DFT results

We ran MS2 on MoS [P63/mmc] and found that its average DOS within approximately ±0.2 eV of the Fermi level is 0.964 states/eV per atom and its average vF is 4.162 10⁵ m/s. When TaNbTiN3 [Amm2, No. 38] (on the lattice of TaNbVN3) is calculated with DFT (r2SCAN), the average DOS within approximately ±0.2 eV of the Fermi level is 0.468 states/eV per atom. We ran WC on zeta′-Ag2Ga (+1% biaxial strain in the (0001) plane, other dimensions held) (remark: doubtful) and found that its average DOS within approximately ±0.2 eV of the Fermi level is 0.298 states/eV per atom. We ran rev-vdW-DF2 on ZrMoS3Te [P3m1] and found that its average DOS within approximately ±0.2 eV of the Fermi level is 0.616 states/eV per atom.